DFT results

Calculations on a 2D sheet of Bi$_{2}$SeTe$_{2}$ with LDA yield an electron affinity of 4.69 eV. With GGA-PBEsol, we obtain for TiSi2O6 (C222) (at 3 GPa) a lattice parameter a of 5.110 angstrom, a lattice parameter b of 9.318 angstrom, a length of lattice vector c of 5.793 angstrom, a volumetric mass density of 2.408 g cm⁻³ and a mean distance to the closest neighbouring atom of 1.634 angstrom. With r2SCAN+rVV10, we obtain for intermetallic AgCu$_{2}$Sn (F$\bar{4}$3m) a computed bandgap energy of 0.00 eV. Calculations on Ga$_{5}$AlP$_{3}$As$_{3}$ (Pmm2) (+1% strain applied along the [001] axis) with GGA-PBE (remark: doubtful) yield a CBM effective mass of 0.08 m_0.